First-principles data

Ti<sub>4</sub>VCN<sub>4</sub> [#71] (under biaxial strain of -1.6% in the (001) plane) was studied in GFN1-xTB (tight binding), where its energy relative to the unstrained cell equals 6.130 meV/atom and its mean in-plane stress, positive in tension equals -7.287 GPa.

Within SevenNet-l3i5 (machine-learned potential), CdSnSb<sub>2</sub> [#160] (under biaxial strain of -4.5% in the (0001) plane) is found to have an energy relative to the unstrained cell of 20.80 meV/atom and a mean in-plane stress, positive in tension of -2.082 GPa.

Within TPSS, SnSi<sub>5</sub> [#156] (under biaxial strain of +1.2% in the (0001) plane) is found to have an energy relative to the unstrained cell of 3.617 meV/atom and a mean in-plane stress, positive in tension of 2.153 GPa.

CdHgS<sub>2</sub> [#156] (+2% uniaxial strain parallel to [11-20]) was studied in PET-OMat-S (machine-learned potential), where its energy relative to the unstrained cell equals 1.621 meV/atom and its uniaxial stress, positive in tension equals 0.960 GPa.

Within rev-vdW-DF2, zinc-blende InP [#216] (under biaxial strain of -1% in the (001) plane) is found to have an energy relative to the unstrained cell of 1.411 meV/atom and a mean in-plane stress, positive in tension of -0.862 GPa.

Within GFN1-xTB (tight binding), SiSn [Pmma] (-2% uniaxial strain along [010]) is found to have an energy relative to the unstrained cell of 2.113 meV/atom and a uniaxial stress, positive in tension of -1.240 GPa.

Within PBE, GaInAsSb [Pmm2] (+2.25% shear strain between [100] and [010]) is found to have an energy relative to the unstrained cell of 0.828 meV/atom and a shear stress of 0.396 GPa.

CoAg<sub>2</sub>Cu [#187] (+1% (0001) biaxial strain, out-of-plane dimension fixed) was studied in PET-OMat-S (machine-learned potential), where its energy relative to the unstrained cell equals 2.364 meV/atom and its mean in-plane stress, positive in tension equals 2.452 GPa.

Mg<sub>4</sub>GeSiO<sub>8</sub> [#156] (+2.25% (10-10) biaxial strain, out-of-plane dimension fixed) was studied in PBEsol (remark: doubtful), where its energy relative to the unstrained cell equals 9.447 meV/atom.

Within r²SCAN, BaSr<sub>2</sub>Sn<sub>3</sub>O<sub>9</sub> [#123] (+0.8% uniaxial strain parallel to [110]) is found to have an energy relative to the unstrained cell of 0.585 meV/atom and a uniaxial stress, positive in tension of 1.978 GPa.

TaVH [#8] (+1.5% (001) biaxial strain, out-of-plane dimension fixed) was studied in MACE-MPA-0 (machine-learned potential), where its energy relative to the unstrained cell equals 7.058 meV/atom and its mean in-plane stress, positive in tension equals 6.324 GPa.

α2-Ti<sub>3</sub>Al (under biaxial strain of -1.5% in the (0001) plane) was studied in PBE, where its energy relative to the unstrained cell equals 6.740 meV/atom and its mean in-plane stress, positive in tension equals -3.695 GPa.

Within PBE, Li<sub>6</sub>SiMoO<sub>8</sub> [#6] (under biaxial strain of +3% in the (001) plane) is found to have an energy relative to the unstrained cell of 6.417 meV/atom and a mean in-plane stress, positive in tension of 3.357 GPa.

Within PET-OMat-S (machine-learned potential), a sheet of Bi2S3 (-2% biaxial strain in its plane) is found to have an energy relative to the unstrained cell of 3.515 meV/atom and a mean in-plane stress, positive in tension of -0.686 N/m.

Sn<sub>2</sub>Si<sub>7</sub>C [#1] (under biaxial strain of +2.4% in the (001) plane) was studied in SevenNet-l3i5 (machine-learned potential) (remark: doubtful: it relaxed to a cell whose proportions differ from the given one's by over 8%), where its energy relative to the unstrained cell equals 7.563 meV/atom and its mean in-plane stress, positive in tension equals 2.433 GPa.

Within SevenNet-0 (machine-learned potential), Sc<sub>3</sub>InN<sub>4</sub> [#65] (uniaxial strain ∥ [001]: +2%, transverse dimensions constant) is found to have an energy relative to the unstrained cell of 4.818 meV/atom and a uniaxial stress, positive in tension of 6.466 GPa.